{"formula": "the reaction TiCpCl3* → TiCpCl2* + Cl* on Si-terminated C54-TiSi2(111) precovered with 3.7 N(CH3)2 per nm²", "case": "1.36 nm² cell", "xc": "RPBE//rev-vdW-DF2", "remark": "the layer rearranges into a higher form than its reference, and a lower one may exist; it binds differently on the clean surface", "ΔE_a,app (covered − clean), with gas-phase reference states [eV]": 0.13}
{"formula": "gaseous Mg(NH2)2", "case": "name: diamidomagnesium", "xc": "binary-encounter-Bethe (BEB) theory on G0W0 levels//ωB97X-D3(BJ)", "remark": "not checked against measurements", "position of the maximum in the electron ionisation cross-section [eV]": 68}
{"formula": "hydroxylated monoclinic HfO2(-111), with 2.3 terminal OH and 2.3 bridging OH per nm²", "case": "reaction O-H* + SnCl4 → O-SnCl3* + HCl (first ligand exchange), 1.31 nm² cell", "xc": "rev-vdW-DF2//r²SCAN+rVV10", "remark": "not checked against measurements", "reactant adsorption energy (negative if bound) [eV]": -1.71, "net energy change from isolated reactants to isolated products [eV]": -0.56, "reaction energy ΔE at the best site sampled, with reactants and products at infinite separation [eV]": -0.72, "reaction energy ΔE_r before product desorption, referenced to the separated reactants [eV]": -1.16, "desorption energy E_des of the gaseous product [eV]": 0.60}
{"formula": "rutile stannic oxide", "sg": "P42/mnm, #136", "case": "Pd_Sn center, charge -1, spin 1/2, about C2h symmetry, nucleus: O with 1 Pd at 2.04 Å and 2 Sn at 2.05 Å, 2.04 Å from the atom with the most spin, mean of 2 alike", "xc": "r²SCAN on HSE06 geometries", "¹⁷O quadrupolar coupling constant C_Q [MHz]": 7.83, "net unpaired spin inside the atomic Voronoi polyhedron [electrons]": 0.014}
{"formula": "gaseous Mo(CH3N(CH3)NH)(N(CH3)2)3", "xc": "r²SCAN-D4//ωB97X-D3(BJ)", "S–T gap (E_triplet − E_singlet) [kJ/mol]": 7.5}
{"formula": "amorphous Al2O3 with 7.2 F per nm²", "case": "etch step *AlF2 + HF(g) → *AlF2-F + H (on 1 O) (HF splitting its H-F bond), at a site with one Al that starts bonded to F at 1.65, F at 1.72, O at 1.79 and O at 1.82 Å, 1.11 nm² cell", "xc": "rev-vdW-DF2//r²SCAN+rVV10", "remark": "not checked against measurements; a higher saddle may lie on the way; a lower path may exist; one patch of a glass that a learned potential made; one site of one small amorphous model; the surface is metastable, as it has a lower form", "reaction barrier measured from the adsorbed initial state [eV]": 0.94, "E_TS (relative to separated reactants) [eV]": 0.02, "reverse activation energy [eV]": 0.93}
{"formula": "the reaction cyclo[CH(O)CH2CH2CHCHCH2CH2CH]* → cod* + O* on Pt(111)", "case": "cod: 1,5-cyclooctadiene", "xc": "harmonic transition-state theory on r²SCAN+rVV10//rev-vdW-DF2", "remark": "the same calculation in rev-vdW-DF2 missed its lab check on barriers", "base-10 logarithm of the forward reaction rate constant in s⁻¹ at 200 °C": 2.5, "base-10 logarithm of the forward reaction rate constant in s⁻¹ at 300 °C": 4.4, "base-10 logarithm of the forward reaction rate constant in s⁻¹ at 400 °C": 5.8, "log10 of the reverse rate coefficient in s⁻¹ per surface site at 300 °C, for unit coverages of the reacting species": 1.0}
{"formula": "dissociative ionization of gaseous MgCl(NiPr2) by electron impact to give MgCl, rearranged NiPr2⁺ and 2 outgoing electrons", "xc": "r²SCAN-D4//ωB97X-D3(BJ)", "remark": "not checked against measurements", "0 K thermochemical threshold energy [eV]": 7.56}